DFT results

| Crystal | Symmetry | Case | Theory | Remark | Total spin magnetic moment of the cell [Bohr magnetons] | Maximum local spin moment [Bohr magnetons] |
|---|---|---|---|---|---|---|
| Rb2CrH5 | P4/mmm | neutral Rb vacancy, 32-atom cell | r2SCAN | not the ground state | 11 | 2.211 |
| trigonal MgCd5Se2Te4 | P3m1, trigonal | neutral Cd monovacancy (site 5 of 5), calculated in a cell of 36 atoms | rev-vdW-DF2 | doubtful: the moment doesn't fit the electron count, so bands are partly filled on this k-mesh | 1.115 | 0.133 |